First-principles data

formula, symmetry, system, method, remark, mean electron effective mass [electron masses]
C7H8N4S, P21, at 1 GPa, rVV10, -, 6.09
anticotunnite lithium oxide, -, +3% (100) biaxial strain, WC, -, 0.76
Cs2GeCl5Br, I4mm, "[001] axis strained by +3%, remaining dimensions unchanged", DFT-r2SCAN, -, 0.66
Mg2ZrGeN4, P2/m, -, rVV10, -, 0.14
Ga4AlP5, R3m, +1.6% biaxial strain in the (0001) plane, DFT-r2SCAN, doubtful, 0.20
C5H8NO3PS, P21/c, -, r2SCAN+D3(BJ), doubtful, 8.28
PbCdSe2, P3m1, pressurized to 2 GPa, DFT-HSE06, doubtful, 0.26
KHBr2, I4/mcm, +3% shear strain between [001] and [100], DFT-HSE06, -, 0.35
Pb2Te3, P1, -, DFT-PBEsol, -, 0.15
Xe, Fm-3m, at 4.5 GPa, rVV10, -, 0.43
Se3Te2, Cc, +1.2% (001) biaxial strain, MGGAC, -, 0.52
BeCd4Se3Te2, Imm2, -, DFT-r2SCAN, -, 0.12
BaPbTi2O6, Amm2, -, DFT-PBEsol, doubtful, 0.75
NaCdI3, R-3, -1% (0001) biaxial strain, DFT-PBEsol, -, 0.25
GdCdAsO, P4/nmm, -, v2-sregTM, doubtful, 0.18
PdP2F12, P-1, -, r2SCAN+rVV10, doubtful, 6.16
C5H12N2S, P21/c, at 0.5 GPa, rVV10, doubtful, 3.39
C6H5FN2, P-1, pressurized to 4.5 GPa, HSE06+D3(BJ), doubtful, 3.55
C4H10N2O2, Pnma, -0.8% (100) biaxial strain, rVV10, -, 2.06
COTe, R3m, pressurized to 1 GPa, HISS, -, 0.86
In2Ga2Al3As7, R3m, -, DFT-r2SCAN, -, 0.07
Sn3GeO8, Pmmm, -0.5% (010) biaxial strain, DFT (LDA), -, 0.16
yttrium disilicate, Fd-3m, -, DFT-r2SCAN, -, 1.31
silver indium selenide, P4_2/m, uniaxial [100] strain of +1%, LAK, -, 0.42
SrMoTeO6, P312, -, DFT-PBEsol, -, 1.88
W2MoSe4Te2, P3m1, +1.5% biaxial strain in the (0001) plane, DFT (LDA), doubtful, 0.44
Na2SnCl4, Cmmm, -, SCAN+rVV10, doubtful, 0.67
Na2PtC6N6, P-31m, +0.5% (0001) biaxial strain, DFT-r2SCAN, -, 3.45
B7N5P2, I-4m2, -, vdW-DF2, -, 1.06
lutetium tantalate, I4_1/amd, -, N12, -, 0.59
carbon disulfide, P4_2/mnm, -, HISS, -, 1.49
C4H8N10O8, P-1, -, HSE06+D3(BJ), doubtful, 4.06